Computed values

At the transition-state theory on RPBE with PBEsol's prefactor level, Ag/Rh(100), single adatom at a close-packed step (remark: the same calculation in r2SCAN+rVV10 missed its lab check on barriers) shows a rate per path of hopping along the step's foot (25 °C) of 3.3e+08 s⁻¹, a rate per path of hopping along the step's foot (100 °C) of 2e+09 s⁻¹, a rate per path of hopping along the step's foot (250 °C) of 1.6e+10 s⁻¹ and a rate per path of hopping along the step's foot (400 °C) of 5.1e+10 s⁻¹.
According to transition-state theory on PBEsol with r²SCAN+rVV10's prefactor, the isolated Ir adatom on Au(111) at an A step (square microfacet) (remark: the same calculation in r2SCAN+rVV10 missed its lab check on barriers; the adatom is metastable, as it's lower once it enters or rearranges the surface) has a rate per path of hopping along the step's foot (25 °C) of 6.2e-05 s⁻¹, a rate per path of hopping along the step's foot (100 °C) of 0.14 s⁻¹, a rate per path of hopping along the step's foot (250 °C) of 940 s⁻¹ and a rate per path of hopping along the step's foot (400 °C) of 120000 s⁻¹.
According to transition-state theory on RPBE with r²SCAN+rVV10's prefactor, a single Zn adatom at an A step (with a square microfacet) of Zn(0001) (remark: the same calculation in r2SCAN+rVV10 missed its lab check on barriers) has a rate per path of hopping along the step's foot (25 °C) of 1.3e+10 s⁻¹, a rate per path of hopping along the step's foot (100 °C) of 3.8e+10 s⁻¹ and a rate per path of hopping along the step's foot (250 °C) of 1.3e+11 s⁻¹.
At the transition-state theory on RPBE with r²SCAN+rVV10's prefactor level, one Al adatom at the triangular-microfaceted B step of the Mg(0001) surface (remark: the same calculation in r2SCAN+rVV10 missed its lab check on barriers; the adatom is metastable, as it's lower once it enters or rearranges the surface) shows a rate per path of hopping along the step's foot (25 °C) of 3.4e+08 s⁻¹, a rate per path of hopping along the step's foot (100 °C) of 2.2e+09 s⁻¹, a rate per path of hopping along the step's foot (250 °C) of 1.8e+10 s⁻¹ and a rate per path of hopping along the step's foot (400 °C) of 6e+10 s⁻¹.
At the transition-state theory on PBEsol with r²SCAN+rVV10's prefactor level, a single Ni adatom at an A step (with a square microfacet) of Ir(111) (remark: the same calculation in r2SCAN+rVV10 missed its lab check on barriers; functionals disagree on its spin) shows a rate per path of hopping along the step's foot (25 °C) of 0.012 s⁻¹, a rate per path of hopping along the step's foot (100 °C) of 11 s⁻¹, a rate per path of hopping along the step's foot (250 °C) of 27000 s⁻¹ and a rate per path of hopping along the step's foot (400 °C) of 2e+06 s⁻¹.
At the transition-state theory on RPBE with r²SCAN+rVV10's prefactor level, the isolated Pt adatom on Ag(111) at an A step (square microfacet) (remark: the same calculation in r2SCAN+rVV10 missed its lab check on barriers; the adatom is metastable, as it's lower once it enters or rearranges the surface) shows a rate per path of hopping along the step's foot (25 °C) of 8200 s⁻¹, a rate per path of hopping along the step's foot (100 °C) of 420000 s⁻¹, a rate per path of hopping along the step's foot (250 °C) of 3.7e+07 s⁻¹ and a rate per path of hopping along the step's foot (400 °C) of 4.4e+08 s⁻¹.
At the transition-state theory on PBEsol level, the isolated Bi adatom on Pt(111) at an A step (square microfacet) (remark: the same calculation in r2SCAN+rVV10 missed its lab check on barriers) shows a rate per path of hopping along the step's foot (25 °C) of 1500 s⁻¹, a rate per path of hopping along the step's foot (100 °C) of 100000 s⁻¹, a rate per path of hopping along the step's foot (250 °C) of 1.3e+07 s⁻¹ and a rate per path of hopping along the step's foot (400 °C) of 1.8e+08 s⁻¹.
At the transition-state theory on r²SCAN+rVV10 with PBEsol's prefactor level, one Cu adatom at the triangular-microfaceted B step of the Zr(0001) surface (remark: this method missed its lab check on barriers; the slab's magnetism may be an artefact) shows a rate per path of hopping along the step's foot (25 °C) of 1.5e+07 s⁻¹, a rate per path of hopping along the step's foot (100 °C) of 1.6e+08 s⁻¹, a rate per path of hopping along the step's foot (250 °C) of 2.2e+09 s⁻¹ and a rate per path of hopping along the step's foot (400 °C) of 9.8e+09 s⁻¹.